First-principles data

| Crystal | Symmetry | System | Theory | Surface energy [J/m²] |
|---|---|---|---|---|
| Zn₂NiFe (110) | P4/mmm | 7.4 Å thin film | PET-OMat-S (machine-learned potential) | 1.57 |